Calculated properties

Within LDA, orthorhombic In2Al2As3Sb (space group Pmm2, #25) (remark: doubtful: it includes the strain energy of another functional's geometry) is found to have an E_form of -0.2 eV/atom.